According to PBEsol, La2B3C (Imm2) has an elastic Debye temperature of 592.8 K.